Computed values

compound	space group	case	theory	electron work function [eV]
ZrAuIn	P-62m	(10-10) surface, 12.4 Å film	HSE06	4.03
WMo2ReSe8	Pm, no. 6	sheet, 2 layers thick	rev-vdW-DF2	3.95
Ni6Zn2C	Fm-3m	(111) surface, 12.5 Å film	r2SCAN	5.22
Au6Sn3Bi(010) surface	Cmc21, no. 36	10.8 Å slab	HSE06	4.41
ordered Hf1.5Zr0.5Rh(110) surface	P4/mmm, no. 123	9.2 Å slab	LDA	4.08
AlBiO4(100) surface	Cmmm, no. 65	13.0 Å slab	vdW-DF3-opt2	7.32
Ti2Nb2CN3(110) surface	P4/mmm, no. 123	10.8 Å slab	r2SCAN+D3(BJ)	3.03
HfTiVSe6	Cm, no. 8	sheet, 2 layers thick	vdW-DF-cx	5.63
Co7Cu(100) surface	Imm2, no. 44	4.9 Å slab	LDA	4.31
VPdAu(110) surface	I4mm, no. 107	9.7 Å slab	r2SCAN	4.66
diiron carbide(010) surface	Pbcm, no. 57	9.7 Å slab	HSE06	4.59
PdSeI2(010) surface	P-1, no. 2	12.7 Å slab	PBEsol	5.54
Rh2Ni3	-	(0001) film, about 10 Å thick ({111} on the underlying cubic axes), with Co for the outermost Ni	PBEsol	5.07
Ti2Pd	-	(101) film, about 12 Å thick, with Bi for the outermost Ti	WC	4.26
Sc3Ga4Ge2(10-10) surface	P-62m, no. 189	17.8 Å slab	r2SCAN+SOC	3.57
Sr3Ni3Ga4	R3m	(11-20) surface, 20.5 Å film	PBEsol	3.03
Sc2CuS	Cmcm	(110) surface, 10.5 Å film	HSEsol	3.03
SrRuRhP2	I-4m2	(100) surface, 5.9 Å film	HSE06	4.09
β-TiCu4(001) surface	-	12.8 Å slab	r2SCAN	4.81
Fe2Pd5(001) surface	C2/c, no. 15	10.5 Å slab	HISS	4.55
IrNi(001) surface	I41/amd, no. 141	9.3 Å slab	LDA	5.23
Mg3Sc3Pd2Au	-	(10-10) film, thickness ≈ 12 Å, indices referred to the ordered cell	optB86b-vdW	3.66
GdLa2O3	-	(10-10) film, about 9 Å thick (on the ordered crystal's own axes), with Lu for the outermost La	PBEsol	3.51
Ba2Y2Ge2O(100) surface	I4/mmm, no. 139	11.6 Å slab	r2SCAN+D3(BJ)	2.89